Computed values

At the r2SCAN+SOC level, Rh3Mg2Ge2(10-11) (space group R-3m) (10.9 Å slab) shows a density of states within about 0.2 eV of the Fermi level of 0.488 states/eV per atom.
At the vdW-DF level, Al5ZnCo4(110) (space group P4/mmm) (8.0 Å slab) shows a density of states within about 0.2 eV of the Fermi level of 0.636 states/eV per atom.
At the r2SCAN meta-GGA level, GaNiHf(10-10) (space group P-62m) (11.8 Å slab) shows a density of states within about 0.2 eV of the Fermi level of 0.515 states/eV per atom.
According to DFT-LDA, Pt4Rh4W(110) (space group I4/mmm) (11.5 Å slab) has a density of states within about 0.2 eV of the Fermi level of 1.057 states/eV per atom.
According to HISS, the (001) surface of ZrTa5Ru6 (space group P2/m) (13.6 Å film) has a density of states within about 0.2 eV of the Fermi level of 0.432 states/eV per atom.
At the DFT (PBEsol) level, manganese metal (space group Pm-3n) shows a density of states within about 0.2 eV of the Fermi level of 1.686 states/eV per atom.
At the DFT (PBEsol) level, the (10-10) surface of MnHfSb2 (space group P-3m1) (6.9 Å film) shows a density of states within about 0.2 eV of the Fermi level of 0.637 states/eV per atom, a spin polarisation near the Fermi level of -3.22 % and a largest spin moment on one atom of 3.458 μB.
According to rev-vdW-DF2, a free-standing 2D crystal of PtSeTe (space group P-3m1) (1-layer) has a density of states within about 0.2 eV of the Fermi level of 0.371 states/eV per atom.
At the DFT (PBEsol) level, a (110)-cut slab of IrMnCrSi (ca. 8 Å thick, outermost chromium exchanged for titanium) (remark: doubtful) shows a density of states within about 0.2 eV of the Fermi level of 0.819 states/eV per atom, a spin polarisation near the Fermi level of 7.27 % and a largest spin moment on one atom of 2.876 μB.
At the HSE06 hybrid DFT level, Ag4BaSb2(100) (space group P4_2/mnm) (8.5 Å slab) shows a density of states within about 0.2 eV of the Fermi level of 0.207 states/eV per atom.
At the r2SCAN+rVV10 level, Ni2PdFeMn2(110) (space group P4mm) (5.8 Å slab) shows a density of states within about 0.2 eV of the Fermi level of 0.529 states/eV per atom, a spin polarisation near the Fermi level of -39.82 % and a largest spin moment on one atom of 4.250 μB.
At the DFT (PBEsol) level, the (001) surface of Mn3Si4 (space group I4/mmm) (9.2 Å film) shows a density of states within about 0.2 eV of the Fermi level of 0.881 states/eV per atom and a largest spin moment on one atom of 0.000 μB.